Crystal, Space group, Case, Functional, Remark, Result
Si, Fd-3m, "interstitial Co at the Lomer edge dislocation, Burgers vector 1/2⟨110⟩, line along ⟨110⟩, glide plane (001), core structure: 5/7 ring, one defect per 15.4 Å of line", HSE06 on r²SCAN geometries, the same calculation in r2SCAN missed its lab check; the crystal between the cell's cores is strongly sheared, "binding energy to the dislocation (positive if they attract, Fermi level 0.23 eV above the valence band) 0.21 eV; binding energy to the dislocation (positive if they attract, Fermi level 0.93 eV above the valence band) 0.31 eV"
GaN, P63mc, "Sn on Ga's site at the threading mixed (a+c) dislocation, Burgers vector 1/3⟨11-23⟩, line along [0001], glide plane (1-100), lowest core structure found, one defect per 10.4 Å of line", DFT (r2SCAN), this method missed its lab check in Si; may not be converged with the cell's size, "binding energy to the dislocation (positive if they attract, charge +1) 0.93 eV"
SiC, F-43m, "P on Si's site at the perfect screw dislocation, Burgers vector 1/2⟨110⟩, line along ⟨110⟩, core structure: glide set, reconstructed with a double period, one defect per 12.3 Å of line", dielectric-dependent r²SCAN hybrid on r²SCAN geometries, the same calculation in r2SCAN missed its lab check in Si, "binding energy to the dislocation (positive if they attract, charge +1) 0.55 eV"
Mo, Im3̄m, "S solute substituting for Mo at the edge dislocation with Burgers vector 1/2⟨111⟩, b = 1/2⟨111⟩, line direction ⟨112⟩, slip plane (110), defect spacing of 7.7 Å along the line", DFT (PBEsol), the same calculation in r2SCAN missed its lab check in other metals, binding energy to the dislocation (positive if they attract) 1.83 eV
Rh, Fm3̄m, "Cu solute substituting for Rh at the 60° dislocation with Burgers vector 1/2⟨110⟩, b = 1/2⟨110⟩, line direction ⟨110⟩, slip plane (111), defect spacing of 8.0 Å along the line", DFT (PBEsol), the same calculation in r2SCAN missed its lab check in other metals, binding energy to the dislocation (positive if they attract) 0.39 eV
GaAs, F4̄3m, "Be substituting for Ga at the As core of a 30° Shockley partial, Burgers vector 1/6⟨112⟩, line along ⟨110⟩, glide plane (111), core structure: glide set, with its core atoms paired along the line, one defect per 16.0 Å of line", HSE06 on r²SCAN geometries, "the same calculation in r2SCAN missed its lab check in Si; includes the potential of a charged line, which depends on the cell", "binding energy to the dislocation (positive if they attract, Fermi level 0.12 eV above the valence band) 0.25 eV; binding energy to the dislocation (positive if they attract, Fermi level 0.93 eV above the valence band) 0.25 eV"
Ge, Fd3̄m, "oxygen interstitial at the 30° Shockley partial, Burgers vector 1/6⟨112⟩, line along ⟨110⟩, glide plane (111), core structure: glide set, with its core atoms paired along the line, one defect per 16.1 Å of line", DFT (r2SCAN), this method missed its lab check in Si, "binding energy to the dislocation (positive if they attract, charge 0) 0.81 eV"
Ir, Fm-3m, "interstitial F at the 1/2⟨110⟩ edge dislocation, Burgers vector 1/2⟨110⟩, line along ⟨112⟩, glide plane (111), one defect per 9.4 Å of line", DFT (PBEsol), the same calculation in r2SCAN missed its lab check in other metals, binding energy to the dislocation (positive if they attract) 3.79 eV
Cu, Fm-3m, "interstitial S at the 1/2⟨110⟩ edge dislocation, Burgers vector 1/2⟨110⟩, line along ⟨112⟩, glide plane (111), one defect per 8.7 Å of line", r²SCAN on PBEsol geometries, this method missed its lab check, binding energy to the dislocation (positive if they attract) 1.56 eV
Al, Fm3̄m, "Pd solute substituting for Al at the edge dislocation with Burgers vector 1/2⟨110⟩, b = 1/2⟨110⟩, line direction ⟨112⟩, slip plane (111), defect spacing of 9.8 Å along the line", RPBE on PBEsol geometries, the same calculation in r2SCAN missed its lab check, binding energy to the dislocation (positive if they attract) 0.16 eV
GaP, F-43m, "As on P's site at the Ga core of the Lomer edge dislocation, Burgers vector 1/2⟨110⟩, line along ⟨110⟩, glide plane (001), core structure: 5/7 ring, one defect per 15.4 Å of line", DFT (r2SCAN), this method missed its lab check in Si; the crystal between the cell's cores is strongly sheared, "binding energy to the dislocation (positive if they attract, Fermi level 0.34 eV above the valence band) 0.40 eV; binding energy to the dislocation (positive if they attract, Fermi level 1.14 eV above the valence band) 0.40 eV"
Ru, P63/mmc, "interstitial Ru at the prismatic ⟨a⟩ edge dislocation, Burgers vector 1/3⟨11-20⟩, line along [0001], glide plane (1-100), one defect per 8.5 Å of line", r²SCAN on PBEsol geometries, this method missed its lab check in other metals; may not be converged with the cell's size, binding energy to the dislocation (positive if they attract) 8.31 eV
InP, F4̄3m, "H interstitial at the P-core 90° Shockley partial dislocation, Burgers vector 1/6⟨112⟩, line along ⟨110⟩, glide plane (111), core structure: glide set, with the double-period reconstruction, one defect per 16.7 Å of line", DFT (r2SCAN), "this method missed its lab check in Si; includes the potential of a charged line, which depends on the cell", "binding energy to the dislocation (positive if they attract, Fermi level at mid-gap, charge -1 at the core and +1 in the bulk) 0.74 eV; binding energy to the dislocation (positive if they attract, charge +1) 0.29 eV; binding energy to the dislocation (positive if they attract, charge -1) 1.78 eV"
AlN, P6₃mc, "substitutional Mg on the Al site at a pure-screw threading dislocation (b = c), b = [0001], line direction [0001], lowest-energy core found, one defect every 10.0 Å along the line", dielectric-dependent r²SCAN hybrid on r²SCAN geometries, the same calculation in r2SCAN missed its lab check in Si, "binding energy to the dislocation (positive if they attract, charge -1) 1.96 eV"
W, Im3̄m, "1/2⟨111⟩ screw dislocation with an W interstitial, Burgers vector b = 1/2⟨111⟩, ξ = ⟨111⟩, linear defect density of 1 per 8.2 Å", RPBE on PBEsol geometries, the same calculation in r2SCAN missed its lab check; may not be converged with the cell's size, binding energy to the dislocation (positive if they attract) 3.27 eV